DFT results

Ni$_{4}$CrSe$_{8}$ (space group F$\bar{4}$3m) by HSE06 hybrid DFT (remark: not the ground state; doubtful: the cells may be in different spin or electronic states, so their differences needn't come from the stated change) → formation energy -0.39 eV atom⁻¹
CaZrN$_{2}$ (space group R$\bar{3}$m) by WC (remark: doubtful: it includes the strain energy of another functional's geometry) → formation energy -1.69 eV atom⁻¹
MgCdHg2Te4 (space group P4mm) by r2SCAN meta-GGA → formation energy -0.35 eV atom⁻¹
Ag$_{2}$TlInS$_{4}$ (space group I$\bar{4}$) by r2SCAN meta-GGA → formation energy -0.40 eV atom⁻¹
K$_{2}$Cu (space group P6/mmm) by SCAN+rVV10 (remark: doubtful: it includes the strain energy of another functional's geometry) → formation energy 0.53 eV atom⁻¹
Cs$_{2}$AlH$_{5}$ (space group P4/mmm) by mBEEF → formation energy -0.30 eV atom⁻¹
LiAgAl$_{2}$Se$_{4}$ (space group I$\bar{4}$2m) by DFT (PBEsol) → formation energy -0.80 eV atom⁻¹
Y$_{2}$Rh$_{5}$P$_{2}$ (space group P4/mmm) by DFT (PBEsol) → formation energy -1.03 eV atom⁻¹